DFT results

one palladium atom incorporated on the nickel sublattice of NiSi2 at 3.8 Å below the silicon-terminated (111) face; rev-vdW-DF2; height of Pd above the clean surface's top atoms -3.75 Å; displacement of Pd from the lattice site 0.06 Å; distance from Pd to the nearest Si 2.44 Å; Bader charge of Pd -1.31 e; largest displacement of a host atom 0.18 Å
amorphous 4:1:1 indium-gallium-zinc oxide, O atom (bonded to 2 In and 2 Ga; to 1 In and 2 Ga without the defect; 3.52 Å from the defect) at an O vacancy (charge 0; the missing O was bonded to 4 In; nearest metals In at 2.0 Å, In at 2.1 Å, In at 2.5 Å, In at 2.7 Å and Ga at 3.4 Å); HSE06 on r2SCAN geometries (remark: such values missed their lab check; a learned potential made the glass); quadrupole coupling C_Q of ¹⁷O 4.68 MHz
silyl-transfer reaction MoI4 + SiH2Cl2 → Mo(SiHCl2)I3 + HI in the gas phase; ωB97M-V//ωB97X-D3(BJ) (ωB97X-V for some structures) (remark: not checked against measurements); activation enthalpy at 298 K (from separated reactants, triplet path) 117.9 kJ/mol
monoclinic ZrO2, Cl_O-Ca_Zr associate, charge 0, spin 1/2, on the O site with 3 Zr at a mean 2.09 Å, about C1 symmetry, nucleus: Zr with 7 O at 2.06 to 2.24 Å, 2.22 Å from the atom with the most spin; r2SCAN on HSE06 geometries (remark: this charge is never the stable one; the isotropic part is numerically unsure by about 3 MHz; the isotropic part lacks core polarization; in a test radical the isotropic part was over 25% off the all-electron value); isotropic ⁹¹Zr hyperfine coupling a 8.08 MHz